Simulation summary

At the r²SCAN+U+rVV10 shifted to the HSE06 gap level, CsCoCrCl6 (space group C2) shows a refractive index at long wavelengths of 1.75, an electronic permittivity of 3.07, a refractive index at 589 nm of 1.79, a birefringence at long wavelengths of 0.021, a birefringence at 589 nm of 0.027 and a Abbe number of 25.
According to r²SCAN+U shifted to the HSE06 gap, monoclinic MnAg3O4 (space group C2/c) has a refractive index at long wavelengths of 2.59, an electronic permittivity of 6.73, a refractive index at 589 nm of 2.91, a birefringence at long wavelengths of 0.113, a birefringence at 589 nm of 0.229 and an onset of direct absorption at 1 per μm of 1.61 eV.
At the r²SCAN shifted to the HSE06 gap level, monoclinic Mo3ZrRb2O12 (space group C2/c) shows a refractive index at long wavelengths of 1.85, an electronic permittivity of 3.43, a refractive index at 589 nm of 1.90, a birefringence at long wavelengths of 0.062, a birefringence at 589 nm of 0.066 and a Abbe number of 28.
At the r²SCAN shifted to the HSE06 gap level, monoclinic Hg2BiK3O6 (space group C2/m) shows a refractive index at long wavelengths of 2.02, an electronic permittivity of 4.07, a refractive index at 589 nm of 2.10, a birefringence at long wavelengths of 0.238, a birefringence at 589 nm of 0.253 and an onset of direct absorption at 1 per μm of 2.72 eV.
At the r²SCAN+rVV10 shifted to the HSE06 gap level, C4H4N2O10V4Zn (space group Cmcm) shows a refractive index at long wavelengths of 2.32, an electronic permittivity of 5.39, a refractive index at 589 nm of 2.24, a birefringence at long wavelengths of 0.727, a birefringence at 589 nm of 0.737 and an onset of direct absorption at 1 per μm of 1.67 eV.
At the r²SCAN shifted to the HSE06 gap level, monoclinic ZnLu2O4 (space group C2/m) shows a refractive index at long wavelengths of 1.93, an electronic permittivity of 3.74, a refractive index at 589 nm of 1.96, a birefringence at long wavelengths of 0.038, a birefringence at 589 nm of 0.040 and a Abbe number of 43.
According to r²SCAN shifted to the HSE06 gap + spin-orbit coupling, trigonal SnLi2I6 (space group P-31m) has a refractive index at long wavelengths of 2.33, an electronic permittivity of 5.42, a refractive index at 589 nm of 2.44, a birefringence at long wavelengths of 0.096, a birefringence at 589 nm of 0.149 and an onset of direct absorption at 1 per μm of 1.29 eV.
According to r²SCAN+rVV10 shifted to the HSE06 gap, AuS2Br (space group C2221) has a refractive index at long wavelengths of 3.02, an electronic permittivity of 9.13, a refractive index at 589 nm of 4.53, a birefringence at long wavelengths of 1.134, a birefringence at 589 nm of 3.072 and an onset of direct absorption at 1 per μm of 1.55 eV.